First-principles data

Calculations on BaCa6O17P4 (R-3m) with r2SCAN yield an electron effective mass of 0.65 m_0.
With r2SCAN, we obtain for Al2B28Zn (P1) an electron effective mass of 0.98 m_0.
Calculations on CNTh (C2/m) with r2SCAN yield an electron effective mass of 1.80 m_0.
With r2SCAN+U+rVV10, we obtain for AgCl3Co (C2/c) an electron effective mass of 8.70 m_0.
With r2SCAN+rVV10, we obtain for Bi2Te3 (Pnma) an electron effective mass of 0.28 m_0. When Bi2Te3 (tetradymite, R-3m) is measured, the electron mass is 0.58 m_e (density-of-states).
Calculations on CaGeSr (Pnma) with r2SCAN yield an electron effective mass of 0.29 m_0.
With r2SCAN, we obtain for FrInO8Se2 (P-3) an electron effective mass of 0.59 m_0.
Calculations on S3SiSn (P2_1/c) with r2SCAN+rVV10 yield an electron effective mass of 0.86 m_0.
With r2SCAN+U, we obtain for BiCeFe2O6 (Pc) an electron effective mass of 10.00 m_0.
Calculations on MnO8P2 (C2/c) with r2SCAN+U yield an electron effective mass of 6.60 m_0.
Calculations on B2H11LiN2 (P2_1/c) with r2SCAN+rVV10 yield an electron effective mass of 1.40 m_0.
Calculations on CuFrS3 (C2/c) with r2SCAN+rVV10 yield an electron effective mass of 0.91 m_0.